{"formula": "Al₂Cl₈V", "sg": "C2/c, No. 15", "xc": "r²SCAN+U+rVV10", "mean on site force constant (Al) [N/m]": 261, "mean on site force constant (V) [N/m]": 146, "mean on site force constant (Cl) [N/m]": 104}
{"formula": "AgFeO₄", "sg": "P-1, No. 2", "xc": "r²SCAN+U", "mean on site force constant (Ag) [N/m]": 233, "mean on site force constant (Fe) [N/m]": 339, "mean on site force constant (O) [N/m]": 208}
{"formula": "diindium pentatelluride(I)", "xc": "r²SCAN+rVV10", "mean on site force constant (In) [N/m]": 110, "mean on site force constant (Te) [N/m]": 82}
{"formula": "Br₂CdO₂Pb₂", "sg": "C2/m, No. 12", "xc": "r²SCAN+rVV10", "mean on site force constant (Pb) [N/m]": 116, "mean on site force constant (Cd) [N/m]": 129, "mean on site force constant (O) [N/m]": 132, "mean on site force constant (Br) [N/m]": 44}
{"formula": "FrH₅K₄", "sg": "C2/m, No. 12", "xc": "r²SCAN+rVV10", "mean on site force constant (Fr) [N/m]": 28, "mean on site force constant (K) [N/m]": 27, "mean on site force constant (H) [N/m]": 21}
{"formula": "As₃Ge₂Si", "sg": "C2/m, No. 12", "xc": "r²SCAN+rVV10", "mean on site force constant (Ge) [N/m]": 195, "mean on site force constant (Si) [N/m]": 209, "mean on site force constant (As) [N/m]": 155}
{"formula": "Ca6GaN5", "sg": "P63/mcm", "xc": "r2SCAN meta-GGA", "mean on site force constant (Ca) [N/m]": 123, "mean on site force constant (Ga) [N/m]": 320, "mean on site force constant (N) [N/m]": 151}
{"formula": "PRhSe", "sg": "P2₁3, No. 198", "xc": "r2SCAN meta-GGA", "mean on site force constant (Rh) [N/m]": 278, "mean on site force constant (P) [N/m]": 232, "mean on site force constant (Se) [N/m]": 218}